Computed values

1. near-interface V_O, monoclinic HfO2(001) on amorphous SiO2, site in the amorphous SiO2 film, 6.2 Å off interface 1, CN = 2 (Si): HSE06 hybrid DFT (remark: one site in one model; one charge is only metastable; includes a wider rearrangement of the stack; not converged with the cell's size; this method missed its lab check) trap level E_t(+2/+1) above E_V of monoclinic HfO2 6.31 eV, (+2/+1) charge-state transition energy measured downward from the bottom of the monoclinic HfO2 conduction band -0.63 eV, thermodynamic transition level ε(+2/+1) relative to the valence band maximum of amorphous SiO2 6.86 eV, trap depth below the conduction band of amorphous SiO2, +2/+1 transition 0.61 eV